Calculated properties

When a full inhibitor layer of 1-octanethiol (bound by OctSH → C8H17S* + ½ H2) on Cu(111) (clean surface) (1.48 nm² supercell, coverage of 6.1 molecules/nm²) is calculated with r2SCAN+rVV10, the maximum gap diameter in the layer after loss of its most weakly bound molecule is 2.4 angstrom, the fractional surface coverage by the molecules' van der Waals spheres is 0.98, the diameter of the largest opening between the molecules is 0.4 angstrom and the average layer height above the surface, taken at the molecules' uppermost atoms is 13.0 angstrom.